Na2PS3 (C2/m), neutral P_i center, 36-atom cell, chemical potentials of the pure elements; PBE (remark: doubtful: it includes the strain energy of another functional's geometry); formation enthalpy: 3.61 eV
SiGe3S8 (C2), neutral V_S center (site 1 of 4), 24-atom cell, chemical potentials of the pure elements; PBE; formation enthalpy: 1.26 eV
alpha-SnSe (Pnma), neutral V_Se center, supercell of 32 atoms, under selenium-rich conditions; MACE-MPA-0 (machine-learned potential) (remark: doubtful: it includes the strain energy of another functional's geometry); formation enthalpy: 2.13 eV
Al3Cu2 (P-3m1), neutral C_i center, supercell of 30 atoms, under aluminum-rich conditions; PBE; formation enthalpy: 2.08 eV
BaPbTi2O6 (Pmm2), neutral H interstitial, 30-atom cell, from the pure elements; PBEsol; formation enthalpy: 0.73 eV
Ta2Hf6TeSSe14, neutral V_Hf center (site 4 of 4) in a sheet, 24-atom cell, chemical potentials of the pure elements; PBEsol (remark: doubtful: it includes the strain energy of another functional's geometry); formation enthalpy: 5.39 eV
Ti2SrBaO6 (I4mm), neutral V_Ti center, 30-atom cell, chemical potentials of the pure elements; PBEsol; formation enthalpy: 14.89 eV
SiGe (Pmma), neutral V_Si center, +3% biaxial strain in the (010) plane (cubic {110}), 32-atom supercell, Si-rich conditions; LDA (remark: doubtful: it includes the strain energy of another functional's geometry); formation enthalpy: 3.48 eV
Ga2InScO6 (P-3m1), neutral V_Ga center, 30-atom cell, chemical potentials of the pure elements; PBEsol; formation enthalpy: 9.55 eV
MoS2, neutral Mo_S center in a sheet, supercell of 36 atoms, under molybdenum-rich conditions; MACE-MPA-0 (machine-learned potential); formation enthalpy: 3.10 eV
Ti2Zr3Si3 (P6_3/mcm), neutral V_Ti center, 32-atom cell, chemical potentials of the pure elements; SevenNet-l3i5 (machine-learned potential); formation enthalpy: 2.97 eV
Al2In4As5Sb (Cm), neutral Sb_As center (site 4 of 5), 36-atom cell, chemical potentials of the pure elements; PET-OMat-S+D3(BJ) (machine-learned potential); formation enthalpy: 0.56 eV
delta3-MoN, neutral V_N center (site 2 of 2), supercell of 32 atoms, under molybdenum-rich conditions; PET-OMat-S (machine-learned potential); formation enthalpy: 1.02 eV
C3Si (P-4m2), neutral Si_C center (next to 2 C and 2 Si), biaxially strained by +1% in the (001) plane, supercell of 32 atoms, silicon-rich; PBE+D3 (remark: doubtful: it includes the strain energy of another functional's geometry); formation enthalpy: 3.62 eV
TiHf2Se6 (P-3m1), neutral V_Se center (site 1 of 3), 36-atom cell, chemical potentials of the pure elements; PBE+D3(BJ); formation enthalpy: 3.71 eV
AlInAsSb (R3m), neutral Al_Sb center, 28-atom cell, chemical potentials of the pure elements; SevenNet-l3i5+D3(BJ) (machine-learned potential); formation enthalpy: 1.83 eV
Zr2Hf2N3 (R3m), neutral V_N center (next to 6 Zr), 28-atom cell, chemical potentials of the pure elements; PBE; formation enthalpy: 3.59 eV
HgZnTe2 (P63mc), neutral Zn-on-Hg antisite, 32-atom cell, from the pure elements; r2SCAN+SOC (remark: doubtful: it includes the strain energy of another functional's geometry); formation enthalpy: -0.67 eV
Co3Pt3Fe2 (P-4m2), neutral V_Co center (next to 4 Co, 4 Fe and 4 Pt), 32-atom cell, chemical potentials of the pure elements; PET-OMat-S (machine-learned potential); formation enthalpy: 1.78 eV
TiGeO4 (Cmmm), neutral Ge-on-Ti antisite, 24-atom cell, from the pure elements; SevenNet-0 (machine-learned potential); formation enthalpy: 4.53 eV
VMo3S7Se (Cm), neutral Se_S center (site 3 of 7), 24-atom cell, chemical potentials of the pure elements; r2SCAN+rVV10 (remark: doubtful: it includes the strain energy of another functional's geometry); formation enthalpy: 0.57 eV
Ba2LaCu2TaO8 (P4/mmm), neutral Ta-on-Cu antisite, 28-atom cell, from the pure elements; PET-OMAD-S (machine-learned potential); formation enthalpy: -5.14 eV
LiNa2SbO4 (P-6m2), neutral Na_Li center, (0001) biaxial strain ε = -1% (indexed on the ordered crystal's axes), 32 atoms per cell, elemental reference states; PBE (remark: doubtful: it includes the strain energy of another functional's geometry); formation enthalpy: 0.92 eV
PdSeS (P2_1/c), neutral H_i center, 24-atom cell, chemical potentials of the pure elements; LDA (remark: doubtful: it includes the strain energy of another functional's geometry); formation enthalpy: 0.09 eV
luzonite-type GaIn3As4 (P-43m), neutral V_As center, 32-atom cell, chemical potentials of the pure elements; MACE-MPA-0 (machine-learned potential); formation enthalpy: 1.94 eV
GeSi2N4 (Pm), neutral V_N center (site 4 of 8), 28-atom cell, chemical potentials of the pure elements; LDA; formation enthalpy: 5.84 eV
TaNbCN (P3m1), neutral N vacancy, 36-atom cell, from the pure elements; PBEsol; formation enthalpy: 3.65 eV
InSbSe3, neutral In vacancy in a sheet, 35-atom cell, from the pure elements; LAK (remark: doubtful: it includes the strain energy of another functional's geometry); formation enthalpy: 3.84 eV
NbSiC2 (R3m), neutral V_C center (next to 3 Nb and 1 Si), 28-atom cell, chemical potentials of the pure elements; MACE-MPA-0 (machine-learned potential) (remark: doubtful: it relaxed to a cell whose proportions differ from the given one's by over 8%); formation enthalpy: 0.38 eV
YScAlN3 (Pm), neutral N vacancy (site 3 of 6), 24-atom cell, from the pure elements; PBE; formation enthalpy: 3.14 eV
YTh3 (Pm-3m), neutral Th-on-Y antisite, 32-atom cell, Th-rich; r2SCAN; formation enthalpy: 0.00 eV
Mo2SSe3 (P3m1), neutral Mo vacancy (next to 6 Se), 24-atom cell, from the pure elements; rev-vdW-DF2 (remark: doubtful: it includes the strain energy of another functional's geometry); formation enthalpy: 4.94 eV